{"formula": "B2O8V3", "sg": "C2/m", "xc": "DFT (PBE)", "ρ [g cm⁻³]": 4.56, "energy above the convex hull of competing phases [meV per atom]": 86, "cohesive energy [eV/atom]": 6.38, "DOS at the Fermi level [per eV per atom]": 0.03}
{"formula": "Rb2Se2", "sg": "P-62m", "xc": "r²SCAN+rVV10", "ρ [g cm⁻³]": 3.58, "energy above the convex hull of competing phases [meV per atom]": 14, "cohesive energy [eV/atom]": 2.87}
{"formula": "AuRbSe2", "sg": "P4/mbm", "xc": "r²SCAN+rVV10", "ρ [g cm⁻³]": 6.32, "energy above the convex hull of competing phases [meV per atom]": -52, "cohesive energy [eV/atom]": 3.18}
{"formula": "Mn2O4Sr", "sg": "P-1", "xc": "r²SCAN+U+rVV10", "ρ [g cm⁻³]": 4.50}
{"formula": "CaMnVTe3", "sg": "P-6m2", "xc": "r²SCAN+rVV10", "ρ [g cm⁻³]": 5.60, "energy above the convex hull of competing phases [meV per atom]": 36, "cohesive energy [eV/atom]": 4.02}
{"formula": "F3Ni5O9V2", "sg": "P1", "xc": "r²SCAN+rVV10", "ρ [g cm⁻³]": 4.87, "energy above the convex hull of competing phases [meV per atom]": 41, "cohesive energy [eV/atom]": 5.25}
{"formula": "Al2O6SnTi", "sg": "P-3", "xc": "r²SCAN+rVV10", "ρ [g cm⁻³]": 4.51, "energy above the convex hull of competing phases [meV per atom]": 64, "cohesive energy [eV/atom]": 6.22}
{"formula": "SrLu2O4", "sg": "P2/m", "xc": "DFT (r2SCAN)", "ρ [g cm⁻³]": 7.34, "energy above the convex hull of competing phases [meV per atom]": 154, "cohesive energy [eV/atom]": 6.56}